Computed values

* Zr-Co-In compound Zr2Co2In (P4/mbm), dilute Sn solute: DFT-r2SCAN (remark: it replaces In) dissolution enthalpy under solute-saturated conditions 0.02 eV, volume change ΔV -0.5 Å³ per solute atom
* hexagonal gallium(III) sulfide, F at the S position (F_S), site 6a at 0.01 0.67 0.71: DFT-HSE06 transition level (+1/−1) above Ev 1.96 eV, transition level (+1/−1) below Ec 0.96 eV